| compound | functional | remark | result |
|---|---|---|---|
| CdS/MgSTe (Te content 37.5%) interface, pseudomorphic on InP(001) | HSE06+SOC | - | conduction band lineup (MgS₀.₆₂₅Te₀.₃₇₅ measured from CdS) 1.394 eV; valence band lineup (CdS measured from MgS₀.₆₂₅Te₀.₃₇₅) -0.754 eV; theoretical bandgap of CdS 2.092 eV; theoretical bandgap of MgS₀.₆₂₅Te₀.₃₇₅ 2.732 eV |
| zircon-type HfSiO₄(100)/tetragonal AgInS₂(101) heterojunction | r²SCAN+rVV10 with HSE06 band edges | - | valence band lineup (HfSiO₄ measured from AgInS₂) -3.20 eV; conduction band lineup (HfSiO₄ measured from AgInS₂) 2.63 eV |
| Fm-3m Ni(110) on P-4m2 AlInAs2(100) [zincblende (110)] | r²SCAN+rVV10 | this method failed a lab check: work of separation | ideal work of separation (W_sep) 3.11 J m-2 |
| interface between amorphous Zn₀.₆Al₀.₄O₁.₂ and Si₃Ge | r2SCAN | a learned potential made the glass; this method failed its lab check | insulator mass density ρ 4.020 g/cm^3; optical permittivity of the dielectric 3.100 |
| Fddd TiSi2(111) on P4/nmm SnO(001) | r²SCAN+rVV10 with HSE06 band edges | this method failed a lab check: a barrier's change between two metals on one substrate | n-type barrier height -0.16 eV; p-type barrier height 0.41 eV |
| cubic BaSnO₃(100)/t-ZrO₂(001) heterojunction | r²SCAN+rVV10 with HSE06 band edges | - | valence band lineup (BaSnO₃ measured from ZrO₂) 1.11 eV; conduction band lineup (BaSnO₃ measured from ZrO₂) -2.00 eV |
| P213 PtAl(100) on I4/mmm Gd2BiO2(001) | r²SCAN+rVV10 | - | ideal work of separation (W_sep) 2.57 J m-2; closest atomic contact across the interface 2.77 Å; contact potential difference Φ(PtAl) − Φ(Gd₂BiO₂) 0.60 eV |
| PtSi on Si(110), with segregated W | r2SCAN | - | interfacial energy 0.97 J m-2 |
| film of Re(0001) on Nb₂O₅(111) | r²SCAN+rVV10 | - | interfacial separation 1.76 Å |
| tetragonal CdGeAs₂(101)/tetragonal CdSnP₂(101) heterojunction, fit 2 | r²SCAN+rVV10 with dielectric-dependent hybrid r²SCAN band edges | not checked against measurements | valence band lineup (CdGeAs₂ measured from CdSnP₂) 0.40 eV; conduction band lineup (CdGeAs₂ measured from CdSnP₂) -0.43 eV |
| interface between amorphous Y₀.₇Lu₀.₃O₁.₅ and GaN | dielectric-dependent PBE0 | a learned potential made the glass | theoretical Eg (insulator) 5.610 eV |
| Tm on β-Ga2O3(001) | r2SCAN | - | interfacial energy -7.28 J m-2 |